Crystal  Space group  Method  Result
As$_{2}$TeS$_{2}$  Cmc2$_{1}$  optB86b-vdW  density 4.25 g/cm³; energy above competing phases 59 meV/atom
IrSc$_{2}$O$_{5}$  Cmcm  r2SCAN meta-GGA  density 5.83 g/cm³; energy above competing phases 181 meV/atom; cohesive energy 6.26 eV/atom; states at Fermi level 0.20 per eV per atom